SevenNet-l3i5 (machine-learned potential) predicts that LiRuO3 (R-3c) has a ΔEf of -1.2 eV per atom.